Calculations on Sc substituting for Zr (site 4 of 4) in Zr5Te6 [P-3m1] (1 in 15) with PET-MAD-S 1.6 (machine-learned potential) yield a ΔE_sub of -0.6 eV.
With r2SCAN+rVV10, we obtain for In substituting for Cd (next to 4 S) in Pb3Cd3S4Se2 [Cm] (1 in 9) a ΔE_sub of 0.7 eV.
Calculations on substitutional silver on the iridium site (AgIr) in cubic Ti-Ir-Pd compound Ti6IrPd [Pm-3] (1 in 4) with PET-OMat-S (machine-learned potential) yield a ΔE_sub of 2.4 eV.
Calculations on substitutional germanium on the indium site (GeIn) in orthorhombic silver indium hafnium sulfide AgInHfS4 [Imma] (1 in 4) with PET-OMAD-S (machine-learned potential) yield a ΔE_sub of 0.9 eV.
Calculations on substitutional palladium on the nickel site (PdNi) in rhombohedral titanium platinum nickel germanide Ti4Pt3NiGe4 [R3m] (1 in 4) with r2SCAN meta-GGA yield a ΔE_sub of 0.0 eV.
Calculations on Cr substituting for Si (site 3 of 3) in 6H-SiC [P63mc] (1 in 24) with mBEEF (remark: doubtful: it includes the strain energy of another functional's geometry) yield a ΔE_sub of 2.6 eV.
With r2SCAN meta-GGA, we obtain for Ga substituting for Ge in BaAl2Ge2 [I4/mmm] (1 in 10) (remark: doubtful: it includes the strain energy of another functional's geometry) a ΔE_sub of 0.6 eV.
With r2SCAN+D3(BJ), we obtain for substitutional phosphorus on the selenium site (PSe) (site 4 of 6) in trigonal ordered PtSe1.2Te0.8 [P3m1] (1 in 18) a ΔE_sub of 0.1 eV.
With DFT (PBEsol), we obtain for substitutional strontium on the cesium site (SrCs) in tetragonal cesium palladium hydride Cs2PdH2 [I4/mmm] (1 in 10) a ΔE_sub of -0.5 eV.
Calculations on substitutional bromine on the sulfur site (BrS) (next to 2 Sn and 1 Zr) in a sheet of S2SnTe2Zr (1 in 12) with SevenNet-0 (machine-learned potential) yield a ΔE_sub of -0.6 eV.
With HSE06 hybrid DFT, we obtain for Hf substituting for Ti in B19 TiAu [Pmma] (1 in 16) a ΔE_sub of -0.1 eV.
With HSE06 hybrid DFT, we obtain for substitutional iron on the nickel site (FeNi) in cubic Hf-Co-Ni-In compound HfCoNiIn [F-43m] (1 in 8) a ΔE_sub of 2.0 eV.
With r2SCAN meta-GGA, we obtain for substitutional bismuth on the phosphorus site (BiP) (site 2 of 2) in monoclinic ordered NbAs0.5P0.5 [C2] (1 in 9) a ΔE_sub of 3.6 eV.
With r2SCAN meta-GGA, we obtain for substitutional lanthanum on the barium site (LaBa) in tetragonal Ba-Ga compound BaGa4 [I4/mmm] (1 in 5) a ΔE_sub of -0.3 eV.
Calculations on substitutional chlorine on the oxygen site (ClO) (site 5 of 8) in monoclinic ordered HfSn0.5Ge0.5O4 [Pm] (1 in 16) with r2SCAN meta-GGA (remark: doubtful) yield a ΔE_sub of 4.5 eV.
With MACE-MPA-0 (machine-learned potential), we obtain for substitutional selenium on the phosphorus site (SeP) in trigonal ordered In0.25Ga0.75P0.25As0.75 [P3m1] (1 in 4) a ΔE_sub of -0.3 eV.
Calculations on substitutional zinc on the aluminum site (ZnAl) (site 1 of 4) in trigonal Al2AsGaSb2 [P3m1] (1 in 16) with r2SCAN meta-GGA yield a ΔE_sub of 0.8 eV.
Calculations on Hf substituting for In in PdIn [Pm-3m] (1 in 16) with r2SCAN meta-GGA yield a ΔE_sub of -0.5 eV.
Calculations on As substituting for C in Al2CS [P-4m2] (1 in 8) with PET-OMAD-S (machine-learned potential) yield a ΔE_sub of -0.3 eV.
Calculations on Sb substituting for Sn in GeSi3C3Sn [Pm] (1 in 4) with r2SCAN+SOC yield a ΔE_sub of 1.3 eV.
With MACE-MPA-0 (machine-learned potential), we obtain for substitutional zinc on the platinum site (ZnPt) (site 2 of 2) in orthorhombic platinum silicide Pt3Si [Pnma] (1 in 24) a ΔE_sub of 0.1 eV.
Calculations on substitutional gallium on the aluminum site (GaAl) (12-fold site) in rhombohedral aluminum carbide Al3C [R-3m] (1 in 21) with PET-OMat-S (machine-learned potential) yield a ΔE_sub of 0.0 eV.
Calculations on substitutional germanium on the oxygen site (GeO) in monoclinic barium tungsten oxide BaWO4 [C2/c] (1 in 16) with DFT (PBEsol) yield a ΔE_sub of 7.1 eV.
Calculations on Zn substituting for In (next to 3 As and 1 P) in In4Ga3P3As4 [Cm] (1 in 12) with HSE06 hybrid DFT yield a ΔE_sub of 0.6 eV.